Computed values

According to rev-vdW-DF2, breakdown of CH₂CNCCH already adsorbed on Co/Si-terminated CoSi₂(110) into CHCN* and CH₂C* (remark: the barrier may be far too high, as the path may not begin at the reactant's lowest pose) has a length of the breaking N-C bond in the transition state of 2.24 Å, an abs(ν_imag) at the TS, rigid slab of 146 cm-1, a net charge on the adsorbate at the saddle point (Bader partitioning) of -2.36 e and a zero-point energy correction to the forward activation energy of -0.10 eV.